First-principles data

Crystal	Symmetry	Case	Method	Remark	Result
Sr4Ni3AuIn4 intermetallic	Pm, No. 6	-	LDA	-	N(E) within ~0.4 eV of EF 0.637 states/eV per atom
Hf3InO (hafnium indium oxide)	Cmcm, No. 63	(001)-plane biaxial strain: +3%, cell clamped out of plane	r²SCAN	-	N(E) within ~0.2 eV of EF 0.458 states/eV per atom; strain-induced change in total energy 31.69 meV/atom; average in-plane stress (σxx + σyy)/2 (tensile > 0) 8.977 GPa
C10H8I2N2Pt	C2/c, No. 15	at 6 GPa	HSE03	doubtful	CBM effective mass 2.37 m_0
Ca2AlCrF10 (calcium aluminum chromium fluoride)	P-1, No. 2	at 6 GPa	HSE06	-	net spin moment 0.21 Bohr magnetons per atom